DFT results

optB88-vdW//r2SCAN+rVV10 gives the reaction C4H10N* + H2O → BuNH2 + OH* at a full inhibitor layer of butylamine (bound by BuNH2 → C4H10N* + ½ H2; 2.5 per nm²) on clean ruthenium (0001) surface (1.57 nm² cell) (remark: r2SCAN+rVV10 missed its lab check on layers' densities and losses; a higher saddle may lie on the way) an E_TS − E_IS, with the adsorbed state as initial state (IS) of 0.93 eV and an E_TS − E(separated reactants) of 0.28 eV. transition-state theory on r2SCAN+rVV10 predicts that the reaction Hf(NEtMe)4 → Hf(NEtMe)3* + NEtMe* (Hf(NEtMe)4 = tetrakis(ethylmethylamido)hafnium) on bare Mo(110) (1.12 nm² cell, gas at 10 Pa) (remark: this method missed its lab check on sticking probabilities; an unconfirmed saddle; crowded by its periodic images; the product can fall back, so it assumes a further step that takes 1 s; with estimated vibrations) has a base-10 logarithm of the per-site net rate in s⁻¹ at 150 °C, assuming no competing reactions of -0.6, a base-10 logarithm of the per-site net rate in s⁻¹ at 250 °C, assuming no competing reactions of -0.6, a base-10 logarithm of the per-site net rate in s⁻¹ at 350 °C, assuming no competing reactions of -0.6 and a base-10 logarithm of the per-site net rate in s⁻¹ at 450 °C, assuming no competing reactions of -0.6. CCSD(T)//ωB97X-D3(BJ) gives dissociative ionization of gas-phase SnBrI2 by electron impact to give SnBrI⁺ + I + 2e⁻ (remark: not checked against measurements) a 0 K thermochemical threshold energy of 9.95 eV. r2SCAN+rVV10 gives the reaction MoCl5 → MoCl4* + Cl* at a full inhibitor layer of benzotriazole (bound by benzotriazole → C6H4N3* + ½ H2; 5.0 per nm²) on bare TiN(100) surface (1.78 nm² cell) (remark: not checked against measurements; from a constrained structure, not a true saddle; its electronic state is in doubt; the adsorbed precursor is ionized, so this holds only at about one per cell) an E_TS − E_IS, with the adsorbed state as initial state (IS) of 4.54 eV. HISS + transition-state theory with r2SCAN prefactors predicts that oxygen vacancy, amorphous InGaZnO4, 270 K/ps cooling (168-atom sample no. 8) (remark: a learned potential made the glass; not checked against measurements; corrected for the glass's own relaxation) has an E_a of defect diffusion in charge state +2, 100–400 °C of 1.27 eV and a log10 D_0 (cm²/s), q = +2, 100–400 °C of -2.0. binary-encounter-Bethe (BEB) theory on Hartree-Fock orbitals with an ωB97M-V threshold gives gaseous BCl(NH2) (name: amidochloroboron) (remark: not checked against measurements) a 70 eV total electron ionisation (EI) cross-section of 7.50 Å², a 100 eV total electron ionisation (EI) cross-section of 7.25 Å², a 200 eV total electron ionisation (EI) cross-section of 5.68 Å², a 500 eV total electron ionisation (EI) cross-section of 3.30 Å² and a 1000 eV total electron ionisation (EI) cross-section of 1.99 Å². ωB97M-V//ωB97X-D3(BJ) predicts that NH3 elimination from gaseous W(CO)5(NH3)⁺ yielding W(CO)5⁺ (remark: not checked against measurements; far from the other functionals) has a dissociation energy D_0 of 2.14 eV. ωB97M-V/SMD//B3LYP-D4 predicts that the intermediate in the aqueous cleavage of the Si-O bond of Si(OSiH3)2(CH3)-OSiH3 (a cluster model of a low-k organosilicate) by water (helped by H3PO4) (3 further explicit waters, etchant at 1 mol/L, associative path; at this point: adduct) has a Si–O(leaving group) Wiberg bond index of 0.34, an IAO partial charge of the central Si of 1.76 e and an IAO charge q(O) of the leaving atom of -0.85 e. RPBE//rev-vdW-DF2 predicts that CHCHO on the (111) surface of nickel (remark: the same calculation in rev-vdW-DF2 missed its lab check) has a formation energy relative to CH4(g), H2O(g) and H2(g) of 3.42 eV. LAK predicts that gamma-MoNi3 (r2SCAN structure, axes a < c < b) has an a-axis ρ₀λ figure of merit in the constant-mean-free-path approximation of 20.4 ×10⁻¹⁶ Ω m², a resistivity–mean free path product for transport along b, constant-λ approximation of 4.88 ×10⁻¹⁶ Ω m², a c-axis ρ₀λ figure of merit in the constant-mean-free-path approximation of 28.9 ×10⁻¹⁶ Ω m² and a constant-mean-free-path ρλ (harmonic mean over the three principal axes) of 10.4 ×10⁻¹⁶ Ω m². r²SCAN predicts that defect complex of an oxygen vacancy and an added fluorine atom near the a-HfO2/a-InGaZnO4 heterointerface (1.0 Å into the amorphous InGaZnO4 from interface 1) (remark: one site in one model; includes a wider rearrangement of the stack; not checked against measurements) has a dissociation energy for release of a free F atom, defect charge q = +1 in both initial and final states of 6.50 eV. r2SCAN + T-matrix and Boltzmann transport gives the point defect As_Al in w-AlN (neutral, averaged over directions) (remark: this method missed its lab check) a lattice thermal conductivity (LTC) with 1 × 10^17 defects/cm^3 at T = 300 K of 342 W/m·K, a lattice thermal conductivity (LTC) with 1 × 10^18 defects/cm^3 at T = 300 K of 327 W/m·K, a k_L (300 K, defect conc. 1e19 cm⁻³) of 255 W/m·K, a κ_L at 300 K with 1 × 10²⁰ defects/cm³ of 119 W/m·K and a κ_ph (T = 300 K, n_def = 1 × 10²¹ cm⁻³) of 37.1 W/m·K. HSE06 (relaxed in HSE06) gives the N_O defect in a-In-Ga-Zn-O with a cation ratio of In:Ga:Zn = 2:1:1 (remark: a learned potential made the glass; not checked against measurements, and a related check on crystals missed) a σ[ε(+1/-1)], site-to-site of 0.23 eV, a σ[ε(+1/0)], site-to-site of 0.40 eV, a σ[ε(0/-1)], site-to-site of 0.35 eV, an intersite standard deviation of the height of the (+1/-1) level above the top of the valence band of 0.24 eV, an intersite standard deviation of the height of the (+1/0) level above the top of the valence band of 0.40 eV and an intersite standard deviation of the height of the (0/-1) level above the top of the valence band of 0.36 eV. DD-r2SCAN gives a nearest-neighbor V_O–V_O pair in α-Al2O3 (in its lowest form at each charge) (remark: the supercell may bias an open shell's anisotropy; not checked against measurements) a formation energy shift per percent of tensile biaxial (001) strain, q = +1, at E_F = E_V of 97 meV/%, a strain sensitivity of the defect formation energy under [100] uniaxial tensile stress, signed minimum over orientations (q = +1, Fermi level at VBM) of 24 meV/% and an upper limit over orientations of the formation energy vs. tensile strain slope, uniaxial stress along [100], charge +1, Fermi energy at the valence band edge of 54 meV/%. rev-vdW-DF2 gives the reaction CH3C(CH2)CH2* → tmm* + H* on Ru/Si-terminated CsCl-type RuSi(110) (tmm: trimethylenemethane) a breaking C-H bond distance at the TS of 1.57 Å, a rigid-slab imaginary frequency at the first-order saddle point, given as a positive number of 767 cm⁻¹, a net atomic Bader charges summed over the adsorbate in the transition state of -0.77 e and a ΔZPE‡ (forward) of -0.13 eV. r²SCAN predicts that the recoil ejection of Br from the surface of surface obtained by adding 0.8 HBr units per nm² to clean Si(100) with p(2×2) dimer buckling (kick along the outward normal to the Br atom, which has 1 Br-Si bond to the surface and is outermost, 1.18 nm² cell at 0 K) (remark: Bader's method divides the host's own bonds unreliably) has an avg. Bader charge (bonded Si neighbors, pre-kick) of 0.49 e. r²SCAN predicts that an O vacancy (charge +1; the missing O was bonded to 1 In and 3 Zn; nearest metals In at 2.1 Å, Zn at 2.2 Å, Zn at 2.5 Å, Zn at 2.7 Å and Zn at 3.3 Å) in a-In–Ga–Zn–O with cation ratio In:Ga:Zn = 3:1:1 (remark: not checked against measurements; a learned potential made the glass; it may ionize in a larger cell; this form is never the stable one in HSE06) has an rms EPR linewidth ΔB_rms (whole pattern, In, Ga and H hyperfine structure) of 389.7 mT, an rms EPR linewidth ΔB_rms (whole pattern, In, Ga and H hyperfine structure, top-contributing nucleus left out) of 49.7 mT and a spin participation ratio (as a fraction of a cell of about 170 atoms) of 0.071. HSE06 (relaxed in HSE06) predicts that the F_O defect in a-In-Ga-Zn-O with a cation ratio of In:Ga:Zn = 1:2:1 (at an O site originally bonded to Zn at 1.93 Å, Zn at 1.94 Å, Zn at 2.01 Å, Ga at 2.02 Å) (remark: a learned potential made the glass; not checked against measurements; one site in one model) has a ΔE_rxn of O vacancy filling (½F2 reference, charge 0 → +1, E_F = E_C, negative when favored) of -4.59 eV and a ΔE_rxn of O vacancy filling (½F2 reference, charge +2 → +1, E_F = E_C, negative when favored) of -4.44 eV. RPBE on rescaled r2SCAN geometries predicts that O at a vacancy trap on the Ni sublattice of cubic NiAl [Pm-3m, cubic] (O next to 4 Al and 1 Ni, including the vacancy's formation, O taken from O2 gas, removed Ni referred to the pure element) (remark: not checked against measurements) has an E_sol (no ZPE) of -0.50 eV and an E_sol incl. r2SCAN ZPE of -0.49 eV. HISS predicts that O vacancy in the vicinity of the a-In3GaZn2O8/a-Al2O3 interface (2.8 Å into the amorphous In3GaZn2O8 from interface 2, at a site bonded to 1 Ga + 1 In + 1 Zn) (remark: one site in one model; shallow levels aren't counted; includes a wider rearrangement of the stack; a lower structure may be missing) has a most stable charge state over the full E_F range of the a-In3GaZn2O8 bandgap of 2 e. HSE06 gives the point defect Ar_i in monoclinic HfO2 (in the lowest form on its migration path) (remark: not checked against measurements) an Ω_rel at q = 0 of 11.7 Å^3. HSE06 gives the point defect P_Al in monoclinic ordered In0.125Al0.875N [Cm, monoclinic] (an ordered alloy, on the 2a site with 4 N neighbours at a mean 1.91 Å) (remark: a further charge may be stable) a most positive stable charge state of 2 e and a lowest stable defect charge state of 0.00 e. PBEsol ΔSCF on r2SCAN+rVV10 geometries gives an N atom (in C7H12HfNS; bonded to 2 C and Hf) of the adsorbed product of the step O-Hf(C5H5)(NMe2)2* + H2S → O-Hf(C5H5)(NMe2)(SH)* + HNMe2 (earlier: HfCp(NMe2)3 binds at O-H and loses NMe2 as HNMe2) on (101) surface of α-cristobalite SiO2 with a single-silanol density of 4.9 nm⁻² (coverage 0.61 per nm²) (remark: not checked against measurements; the product may have lower forms) a N 1s binding energy shift vs. N bound to 2 C and Hf in HfCp(NMe2)3 vapor of 0.41 eV. RPBE//r2SCAN+rVV10 predicts that the reaction Al(OCH3)* + F* + CH3OH(g) → Al(OCH3)2* + HF(g) at a top Al atom (originally bonded to 4 F and 2 O) on glassy AlOF (in a rebuilt form of the surface, 1.39 nm² cell) (remark: not checked against measurements; one site of one small amorphous model) has a reaction energy for uptake of the ligand of 0.17 eV. r2SCAN+rVV10 gives a free-standing α-Ga2O3(11-20) thin film (corundum, R-3c, 2 cation layers) (indexed on a 5.0 × 5.0 × 13.4 Å cell, bare) (remark: not checked against measurements; it may have no barrier to the lower form; only metastable) a mean QTAIM charge of the cations in cation plane 1 from the surface (top and bottom averaged) of 1.91 e. PBE0-D3(BJ)/SMD//B3LYP-D4 predicts that HCl-mediated Ga–Sb bond scission in the GaSb model cluster Ga(OH)2(H2O)-SbH2 in water (3 further explicit waters, etchant at 1 mol/L, its parts already together, a path on which the metal first binds the new group) (remark: this method missed its lab check; includes the metal's uptake of water; the metal may hold too few waters) has a Gibbs free energy of the product complex relative to the separated reactants at 25 °C of -24.8 kJ/mol. rev-vdW-DF2//r2SCAN+rVV10 predicts that the reaction Zr* + 4 F* + CH4(g) → ZrF3(CH3)(g) + HF(g) at the added Zr atom (originally bonded to 6 F) on β-ZrF4(100) bearing one additional ZrF4 unit (1.54 nm² cell) (remark: r2SCAN+rVV10 missed its lab check on which materials etch) has an energy change of the overall reaction per etched atom of 3.67 eV. RPBE ΔSCF on r2SCAN+rVV10 geometries predicts that an O atom (bonded to Mo, and to 2 W of the surface) of intact adsorbed MoO2Cl2 on adsorbate-free W(110) (coverage 0.88 per nm²) (remark: its lab check passed, but had no case like this; partly dissociated, with a bond stretched by over 18%; at best metastable, as a reacted form is lower) has a BE(O 1s) relative to the Fermi edge with single-line experimental calibration of 530.30 eV. B2GP-PLYP-D3(BJ)//ωB97X-D3(BJ) predicts that the gas-phase dissociative ionization e⁻ + GeMe(OMe)2 → Ge(OMe)2 + CH3⁺ + 2 e⁻ (remark: not checked against measurements) has a 0 K thermochemical threshold energy of 10.70 eV. PBE0-D3(BJ)//ωB97X-D3(BJ) predicts that the gas-phase dissociative electron attachment e⁻ + SiEt(OMe)3 → SiEt(OMe)2 + OCH3⁻ (remark: not checked against measurements) has a 0 K thermochemical threshold energy of 3.55 eV. LDA gives HfO2 with the monoclinic P21/c structure and 3.12% cationic substitution by C (stress-free, one quasi-random Hf31CO64 cell) (remark: not checked against measurements) a min(a_pc, b_pc, c_pc) of 5.069 Å, a second-longest pseudocubic lattice parameter of 5.120 Å and a largest of the three pseudocubic cell lengths of 5.234 Å. r²SCAN predicts that 4H hexagonal Ag (remark: not checked against measurements) has a percentage Ag s character of the projected density of states at the Fermi level of 53 %, an Ag p-state weight in the summed PDOS at E_F of 30 % and a PDOS_Ag-d(E_F)/ΣPDOS(E_F) of 17 %.